Simulation summary

According to TASK, Si dangling bond with two Si and one O back bonds near the interface of Si(001) with a Hf0.5Zr0.5O2/SiO2 stack (0.5 Å deep in Si, interface 4, bottom Si(001)/SiO2 interface) (remark: one site in one model; the same calculation in HSE06 failed its lab check) has an effective correlation energy U_eff at charge state 0 of 0.99 eV. According to scalar-relativistic CCSD(T), an isolated neutral Cu–Xe atom pair (lowest state found, E(AB) − E(A) − E(B)) (remark: not checked against measurements) has an interaction energy at a separation of 2.2 Å of 0.771 eV, an interaction energy at a separation of 2.4 Å of 0.309 eV and an interaction energy at a separation of 2.6 Å of 0.134 eV. At the r2SCAN+rVV10 level, one HCl molecule in FSG dielectric (SiOF) with [F] = 7 at.% (Si36F8O68) (single-cell bottleneck in a ring containing 7 silicon and 7 oxygen atoms, center-to-nearest-atom distance 2.02 Å in the pristine glass, closest approach 1.80 Å between H and O) (remark: not checked against measurements; the glass is a bond-switching model) shows a bottleneck energy of the easiest permeation path through the glass, relative to the permeant in vacuum of 0.82 eV, a diffusion energy barrier ΔE_diff (top of the easiest pathway through the glass, with the lowest-energy site as zero) of 1.30 eV and a ZPE-corrected minus uncorrected permeation barrier of 0.07 eV. According to RPBE//r2SCAN+rVV10, the reaction BuSH → SBu* + H* (by S-H scission; BuSH = butanethiol) on bare Co(0001) surface (in-plane cell area 0.84 nm²) (remark: not checked against measurements) has a reaction energy from the separated reactants to the adsorbed products of -1.07 eV. At the B2GP-PLYP-D3(BJ)//ωB97X-D3(BJ) level, the gas-phase dissociative ionization e⁻ + Te(tBu)F → TeF + tBu⁺ + 2 e⁻ (remark: not checked against measurements) shows a thermochemical threshold at 0 K of 8.83 eV. According to DD-PBE0 on HSE06 geometries, a substitutional Sn impurity at the Zr site (Sn_Zr) in monoclinic ZrO2 (P2_1/c) (charge +1, spin 1/2, about C1 symmetry, nucleus: Zr with 7 O at 2.04 to 2.25 Å, 2.22 Å from the atom with the most spin) has a CQ(⁹¹Zr) of -17.0 MHz and a Voronoi spin population of the atom of -0.012 electrons. At the GGA-PBEsol level, P42/nmc tetragonal Hf0.75Zr0.25O2, Sr on 6.25% of cation sites, compensating O vacancies on 3.12% of O sites (zero external stress, random alloy modelled by one Hf23Zr7Sr2O62 SQS) (remark: not checked against measurements; the tetragonal cell is distorted, and is tetragonal only on average) shows an average high-frequency dielectric constant ε∞ of 5.11. At the PBE0-D3(BJ) level, the gas-phase reaction MoF4Cl → MoF3Cl + F shows a bond-breaking enthalpy at 298 K of 368.8 kJ mol⁻¹ and an entropy of reaction, ΔS_rxn (T = 298 K, P = 1 bar) of 148 J/(mol K). According to HSE06 hybrid DFT, a substitutional As impurity at the Al site (As_Al) in monoclinic ScAl7N8 (Cm) (ordered-alloy cell, site 2a, N coordination number 4, mean interatomic distance to these N atoms 1.91 Å) (remark: a further charge may be stable) has a highest thermodynamically stable charge state of 2 e. At the RPBE on r2SCAN geometries level, the recoil ejection of O from the surface of alpha-cristobalite SiO2 (101) (fluorine coverage: 4.9 atoms/nm²) (O atom 1.42 Å below the topmost atom, with 2 O-Si bonds to the surface, recoil along the outward surface normal, 1.63 nm² cell, 0 K) (remark: not checked against measurements) shows a neutral O removal energy at frozen geometry of 8.74 eV. At the PBE0-D3(BJ)//ωB97X-D3(BJ) level, the gas-phase dissociative ionization e⁻ + ZnMe(CH2Ph) → Zn(CH2Ph) + CH3⁺ + 2 e⁻ (remark: not checked against measurements) shows a thermochemical threshold at 0 K of 12.93 eV. At the r2SCAN+rVV10//rev-vdW-DF2 level, CO2 on Si-terminated TaSi2(10-12) (remark: the same calculation in rev-vdW-DF2 missed its lab check; the surface itself rearranges; some starts fell apart, so it may be short-lived) shows a ΔE_ads (negative for stable adsorption) of -0.78 eV and an energy of formation from H2O(g), CH4(g) and H2(g) of 1.54 eV. According to r2SCAN ΔSCF on r2SCAN+rVV10 geometries, a Si atom (in BrSi; bonded to Br, and to 3 Rh of the surface) of reacted SiBr4 (split into BrSi (on Rh) and 3 × Br (on Rh)) on pristine Rh(111) (areal coverage of 1.01 per square nanometer) (remark: its lab check passed, but had no case like this; other products may be lower) has a binding energy of the Si 2p3/2 photoemission line (zero at the Fermi level, calibrated using one measured line) of 99.66 eV. According to scalar-relativistic PBE0, an isolated neutral Y–In atom pair (lowest state found, E(AB) − E(A) − E(B)) (remark: not checked against measurements) has an interaction energy at a separation of 2.2 Å of 1.677 eV, an interaction energy at a separation of 2.4 Å of -0.038 eV and an interaction energy at a separation of 2.6 Å of -0.931 eV. According to harmonic transition-state theory on optB88-vdW//rev-vdW-DF2, the reaction CHNC(CH3)NC* + O* → CNC(CH3)NC* + OH* on Ru(10-15) (remark: the same calculation in rev-vdW-DF2 missed its lab check on barriers) has a log10(kf/s⁻¹) at 200 °C, per site at unit coverages of -1.4, a log10(kf/s⁻¹) at 300 °C, per site at unit coverages of 1.3, a log10(kf/s⁻¹) at 400 °C, per site at unit coverages of 3.2 and a log10 of the reverse rate constant in s⁻¹ at 300 °C, per site at unit coverages of -0.4. At the r2SCAN+rVV10 level, Ce-doped m-HfO2 (P21/c, 6.25% of cation sites) with layer-by-layer dopant filling of adjacent cation planes normal to the polar phase's c axis (variable-cell relaxation to zero stress, Hf30Ce2O64 supercell) shows a mean Bader net atomic charge on cerium of 2.40 e, a mean Bader net atomic charge on hafnium of 2.72 e and a mean Bader net atomic charge on oxygen of -1.35 e. At the scalar-relativistic r2SCAN level, an isolated neutral Al–Br atom pair (lowest electronic state found, interaction energy divided by the bare nuclear Coulomb repulsion) (remark: not checked against measurements) shows a ratio of the interatomic potential to the unscreened nuclear Coulomb repulsion at 0.5 Å of 0.0717, a ratio of the interatomic potential to the unscreened nuclear Coulomb repulsion at 0.6 Å of 0.0496, a ratio of the interatomic potential to the unscreened nuclear Coulomb repulsion at 0.7 Å of 0.0337, a ratio of the interatomic potential to the unscreened nuclear Coulomb repulsion at 0.8 Å of 0.0236, a ratio of the interatomic potential to the unscreened nuclear Coulomb repulsion at 0.9 Å of 0.0172 and a ratio of the interatomic potential to the unscreened nuclear Coulomb repulsion at 1 Å of 0.0128. At the B2GP-PLYP-D3(BJ)//ωB97X-D3(BJ) level, the gas-phase dissociative electron attachment e⁻ + SiMe2 → SiMe + CH3⁻ (remark: not checked against measurements) shows a thermochemical threshold at 0 K of 3.11 eV. According to r2SCAN meta-GGA, an O atom (bonded to 1 In and 2 Ga; 3.51 Å from the defect) at interstitial H (charge +1; as a hydroxyl; nearest metals Ga at 2.5 Å, In at 2.6 Å, In at 2.7 Å, In at 2.9 Å and Ga at 2.9 Å) in amorphous InGaZnO4 (remark: not checked against measurements; a learned potential made the glass; includes a lasting rearrangement of the glass; without the cell's charged background, about 0.2 eV higher per unit of positive charge; with the core hole its sign may differ) has an initial-state oxygen 1s core-electron binding energy minus its mean value in the film without defects of -0.43 eV and an initial-state oxygen 1s core-electron binding energy minus that of the same atom without the defect of 0.15 eV. According to rev-vdW-DF2//r2SCAN+rVV10, the reaction HF(g) → HF(surface, split or whole) on rearranged model of F-containing a-HfO2 with HF adsorbed at an areal density of 5.0 nm⁻² (1.20 nm² slab cell) (remark: not checked against measurements; a rebuilt layer, which a real surface needn't reach; one patch of a glass that a learned potential made) has a mean differential reaction energy over the range from zero to this coverage of -1.14 eV and a mean ΔE_rxn from 3.3 nm⁻² up to this coverage of -0.96 eV. At the rev-vdW-DF2 level, the reaction CH3C(CH3)OH* → CH3C(CH3)O* + H* on Ni(111) (remark: not checked against measurements) shows a ΔrE for separately adsorbed species of -0.54 eV. At the a mean-field microkinetic model on rev-vdW-DF2 (worse than guessing on published processes) level, an ABC-type thermal ALD process for Mo3Si on Si-terminated Mo3Si(110) (A = Mo(N(CH3)2)4, B = Si2Cl6, C = H2) (doses: 10 Pa for 2 s then 100 Pa for 10 s then 100 Pa for 10 s, with 5 s purges) (remark: this model missed its lab check; growth from the precursor alone may be false; the model has no sink for the precursor's carbon, so any that stays limits growth; saturation is unsure, as dense layers rebuild the surface; self-limited growth; the precursor alone deposits more if its residues can form a compound) shows a net growth per cycle (GPC) of Mo at 300 °C of 6.2 atoms/nm² and a net growth per cycle (GPC) of Si at 300 °C of 2.7 atoms/nm². At the optB88-vdW//rev-vdW-DF2 level, the reaction (MeCp)* + O* → cyclo[C(CH2)CHCHCHCH]* + OH* on Ir(111) (remark: the same calculation in rev-vdW-DF2 missed its lab check; the barrier may be too low, as DFT didn't follow the whole path) shows an activation barrier from reactants adsorbed at infinite separation of 1.11 eV. At the HSE06-D3(BJ)//r2SCAN+rVV10 level, trimethylaluminium adsorbed on a full inhibitor layer of aniline (bound by aniline + OH* → C6H6N* + H2O; 4.5 per nm²), less one molecule per cell, on a-Al2O3 (7.2 OH/nm²) (in-plane cell area 1.11 nm²) (remark: not checked against measurements; one patch of a glass that a learned potential made; the slab has a lower form) shows an adsorption energy for molecular (undissociated) adsorption, negative if favourable of -0.99 eV.